We ran r²SCAN+U on monoclinic double perovskite Sr2CoWO6 and found that its η_OER is 0.54 V, its ΔG_O* − ΔG_OH* is 1.76 eV, its OH adsorption free energy is -0.11 eV and its distance of the descriptor ΔG(*O) − ΔG(*OH) from 1.6 eV is 0.16 eV. When Nb5Co (Cmmm) is calculated with r2SCAN, the crystal density is 8.70 g/cm³, the E_hull (compound itself excluded from the hull) is 91 meV/atom, the energy of cohesion is 6.08 eV atom⁻¹ and the total density of states (TDOS) at EF is 0.89 per eV per atom. We ran r2SCAN on cubic Laves phase ScAl2(110) and found that its γ_surf is 1.50 J/m^2. When tetragonal Sr2LaIr8Ge6Si2Bi (No. 123) is calculated with r2SCAN, the K0 is 127 GPa. When Hg2InGa2AlS8 (P-4) is calculated with HSE06+D3, the E_f is -0.73 eV atom⁻¹. When orthorhombic Ni5Be4Si2(112) (No. 71) (treated as non-magnetic) is calculated with r2SCAN, the γ_surf is 2.03 J/m^2. When Pt2GaGeSe8 (P2/m) is calculated with r2SCAN, the crystal density is 7.34 g/cm³, the E_hull (compound itself excluded from the hull) is 72 meV/atom, the energy of cohesion is 3.57 eV atom⁻¹ and the total density of states (TDOS) at EF is 0.35 per eV per atom. When orthorhombic VMoN3 (No. 63) is calculated with r2SCAN, the modulus of elasticity in shear is 136 GPa and the E-modulus is 348 GPa. We ran HSEsol on tetragonal PbCu16Be7SnSi7Te32 (No. 111) and found that its volume is 25.3 A^3/atom. We ran HSE06 on monoclinic SiOTe (No. 14) and found that its calculated electronic band gap is 2.38 eV. When monoclinic Ti6Ru6OsAl (No. 12) is calculated with r2SCAN, the K0 is 234 GPa. We ran r2SCAN on the (11-1) surface of Ca2LaYGa2O8 (P21/m) (remark: may be polar) and found that its γ_surf is 1.38 J/m^2. We ran r²SCAN+D4 on rhombohedral CuAlP2Se6 (No. 146) and found that its area-normalized exfoliation energy is 16.1 meV/Å^2 and its non-dispersion part of the exfoliation energy is 4.4 meV/Å^2. We ran r2SCAN on orthorhombic BaSrScWO5N(001) (No. 44) (remark: may be polar) and found that its γ_surf is 1.24 J/m^2. When tetragonal Cd2PCl (No. 122) is calculated with HSE06+D3, the calculated minimum direct band gap is 2.06 eV, the bandgap calculated with spin–orbit coupling (SOC) is 1.98 eV, the crystal density is 4.50 g/cm³ and the E_hull (compound itself excluded from the hull) is 78 meV/atom. We ran HSE06 on half-Heusler NbRuSb and found that its calculated electronic band gap is 1.02 eV. We ran r2SCAN on tetragonal Ba2YCu3O6 (No. 123) and found that its modulus of elasticity in shear is 46 GPa and its E-modulus is 119 GPa. We ran r²SCAN+rVV10 on monoclinic GdHg7Zn8PSe8S7(010) (No. 8) and found that its γ_surf is 0.54 J/m^2. When monoclinic Ba6Bi6ICl29 (No. 5) is calculated with HSEsol, the net spin moment is 0.00 Bohr magnetons per atom. We ran r2SCAN on rhombohedral NiAl2Se (No. 166) and found that its net spin moment is 0.00 Bohr magnetons per atom. When Fe2MnGa (P21/m) is calculated with r2SCAN, the modulus of elasticity in shear is 70 GPa and the E-modulus is 179 GPa. When trigonal RhTi4Se8(0001) (No. 164) is calculated with r2SCAN (remark: on (0001), next to Rh), the ΔE‡_diss from H2(g) (r²SCAN) is 0.01 eV, the ΔE‡_diss(H2*, r²SCAN) is 0.35 eV, the transition-state (TS) energy for H2 splitting at the r2SCAN level is 0.01 eV and the r2SCAN dissociative adsorption energy of H2 (adjacent fragments) is -0.14 eV. When NbW8Cd (C2/m) is calculated with r2SCAN, the crystal density is 16.90 g/cm³, the E_hull (compound itself excluded from the hull) is 55 meV/atom, the energy of cohesion is 7.10 eV atom⁻¹ and the total density of states (TDOS) at EF is 0.45 per eV per atom. When tetragonal Mg3WO6(001) (No. 139) is calculated with HSE06, as a correction to r²SCAN+rVV10, the IP_HSE06 is 9.02 eV and the electron affinity χ of the lowest-energy surface calculated with HSE06 is 7.59 eV. We ran HSE06 on orthorhombic InS (No. 58) and found that its E_f is -0.62 eV atom⁻¹. Experiment gives InS (Pnnm) a formation enthalpy of -138.1 kJ/mol (298.15 K). We ran r2SCAN on tetragonal ScCo2B2 (No. 139) and found that its crystal density is 6.07 g/cm³, its E_hull (compound itself excluded from the hull) is -12 meV/atom, its energy of cohesion is 5.73 eV atom⁻¹ and its total density of states (TDOS) at EF is 0.36 per eV per atom. We ran HSE06 on trigonal TlZn2RhSe4 (No. 164) and found that its volume is 23.1 A^3/atom. When Cs8NaLi3Ge12As4 (R3) is calculated with HSE06, the calculated electronic band gap is 2.20 eV. We ran r2SCAN on InAl2Sb3 (P63mc) and found that its r2SCAN high-frequency relative permittivity is 11.11. When tetragonal Zn2GeTe4 (No. 121) is calculated with r²SCAN+rVV10, the volume is 30.2 A^3/atom. We ran r²SCAN+rVV10 on trigonal Ir3Pt7Ge2 (No. 156) and found that its net spin moment is 0.00 Bohr magnetons per atom. When orthorhombic Y2RuIr(001) (No. 51) is calculated with r2SCAN, the γ_surf is 1.08 J/m^2.